Calculated properties

C2 Ga1 Hf4 Se1 in P-6m2 | r²SCAN | σ_abs/V for a small spherical nanoparticle in water at λ = 400–700 nm 18 μm²/μm³ | σ_abs/V for a small spherical nanoparticle in water at λ = 700–1350 nm 5.5 μm²/μm³
Nb1 Ni1 Se1 Te1 in Pmna | r²SCAN+rVV10 | σ_abs/V for a small spherical nanoparticle in water at λ = 400–700 nm 11 μm²/μm³ | σ_abs/V for a small spherical nanoparticle in water at λ = 700–1350 nm 5.0 μm²/μm³
Y3AgAu2In3 in P-62m | r²SCAN | σ_abs/V for a small spherical nanoparticle in water at λ = 400–700 nm 15 μm²/μm³ | σ_abs/V for a small spherical nanoparticle in water at λ = 700–1350 nm 3.9 μm²/μm³
Hf1 N5 Ti5 in C2/m | r²SCAN | σ_abs/V for a small spherical nanoparticle in water at λ = 400–700 nm 25 μm²/μm³ | σ_abs/V for a small spherical nanoparticle in water at λ = 700–1350 nm 4.2 μm²/μm³
C2 In1 Sc4 Si1 in P-6m2 | r²SCAN | σ_abs/V for a small spherical nanoparticle in water at λ = 400–700 nm 21 μm²/μm³ | σ_abs/V for a small spherical nanoparticle in water at λ = 700–1350 nm 5.2 μm²/μm³
Al1 Pd8 Ta2 in Immm | r²SCAN | σ_abs/V for a small spherical nanoparticle in water at λ = 400–700 nm 8.8 μm²/μm³ | σ_abs/V for a small spherical nanoparticle in water at λ = 700–1350 nm 3.8 μm²/μm³
Ba2ZnIn2 in C2/m | r²SCAN | σ_abs/V for a small spherical nanoparticle in water at λ = 400–700 nm 18 μm²/μm³ | σ_abs/V for a small spherical nanoparticle in water at λ = 700–1350 nm 7.2 μm²/μm³
Au3 La1 Pd2 in Imm2 | r²SCAN | σ_abs/V for a small spherical nanoparticle in water at λ = 400–700 nm 15 μm²/μm³ | σ_abs/V for a small spherical nanoparticle in water at λ = 700–1350 nm 3.4 μm²/μm³
Cr3 Ge1 N1 in P-421m | r²SCAN | σ_abs/V for a small spherical nanoparticle in water at λ = 400–700 nm 14 μm²/μm³ | σ_abs/V for a small spherical nanoparticle in water at λ = 700–1350 nm 5.7 μm²/μm³
La4 S3 Sb1 in Pmmm | r²SCAN+rVV10 | σ_abs/V for a small spherical nanoparticle in water at λ = 400–700 nm 18 μm²/μm³ | σ_abs/V for a small spherical nanoparticle in water at λ = 700–1350 nm 24 μm²/μm³
Ag3 Ba2 Ga1 Zn4 in P-4m2 | r²SCAN | σ_abs/V for a small spherical nanoparticle in water at λ = 400–700 nm 22 μm²/μm³ | σ_abs/V for a small spherical nanoparticle in water at λ = 700–1350 nm 4.0 μm²/μm³
Zr2FeZn in P4/mmm | r²SCAN | σ_abs/V for a small spherical nanoparticle in water at λ = 400–700 nm 12 μm²/μm³ | σ_abs/V for a small spherical nanoparticle in water at λ = 700–1350 nm 6.0 μm²/μm³
Ca3 In1 Zn2 in Cmmm | r²SCAN | σ_abs/V for a small spherical nanoparticle in water at λ = 400–700 nm 28 μm²/μm³ | σ_abs/V for a small spherical nanoparticle in water at λ = 700–1350 nm 7.7 μm²/μm³
Al4 Cu1 Ru3 in Pmmm | r²SCAN | σ_abs/V for a small spherical nanoparticle in water at λ = 400–700 nm 19 μm²/μm³ | σ_abs/V for a small spherical nanoparticle in water at λ = 700–1350 nm 7.1 μm²/μm³
ZrRh2In2 in P-3m1 | r²SCAN | σ_abs/V for a small spherical nanoparticle in water at λ = 400–700 nm 15 μm²/μm³ | σ_abs/V for a small spherical nanoparticle in water at λ = 700–1350 nm 7.1 μm²/μm³
Hf1 Ir1 Ta1 in Pmmn | r²SCAN | σ_abs/V for a small spherical nanoparticle in water at λ = 400–700 nm 14 μm²/μm³ | σ_abs/V for a small spherical nanoparticle in water at λ = 700–1350 nm 4.1 μm²/μm³
BiPtTe in P213 | r²SCAN+rVV10 | σ_abs/V for a small spherical nanoparticle in water at λ = 400–700 nm 11 μm²/μm³ | σ_abs/V for a small spherical nanoparticle in water at λ = 700–1350 nm 5.3 μm²/μm³
TaW in Cmmm | r²SCAN | σ_abs/V for a small spherical nanoparticle in water at λ = 400–700 nm 12 μm²/μm³ | σ_abs/V for a small spherical nanoparticle in water at λ = 700–1350 nm 5.2 μm²/μm³
Fe2 Ge2 Tb1 in I4/mmm | r²SCAN | σ_abs/V for a small spherical nanoparticle in water at λ = 400–700 nm 18 μm²/μm³ | σ_abs/V for a small spherical nanoparticle in water at λ = 700–1350 nm 5.7 μm²/μm³
Al2 Au3 Pd1 in C2/m | r²SCAN | σ_abs/V for a small spherical nanoparticle in water at λ = 400–700 nm 21 μm²/μm³ | σ_abs/V for a small spherical nanoparticle in water at λ = 700–1350 nm 3.4 μm²/μm³
Co2 Hf3 Rh1 in Cmmm | r²SCAN | σ_abs/V for a small spherical nanoparticle in water at λ = 400–700 nm 12 μm²/μm³ | σ_abs/V for a small spherical nanoparticle in water at λ = 700–1350 nm 7.7 μm²/μm³
Ag5 La4 Ru2 in P2/m | r²SCAN | σ_abs/V for a small spherical nanoparticle in water at λ = 400–700 nm 18 μm²/μm³ | σ_abs/V for a small spherical nanoparticle in water at λ = 700–1350 nm 5.2 μm²/μm³
Ni3CuAl4 in P4/mmm | r²SCAN | σ_abs/V for a small spherical nanoparticle in water at λ = 400–700 nm 18 μm²/μm³ | σ_abs/V for a small spherical nanoparticle in water at λ = 700–1350 nm 9.1 μm²/μm³
La2Pd4Zn3Ga in P-4m2 | r²SCAN | σ_abs/V for a small spherical nanoparticle in water at λ = 400–700 nm 25 μm²/μm³ | σ_abs/V for a small spherical nanoparticle in water at λ = 700–1350 nm 5.0 μm²/μm³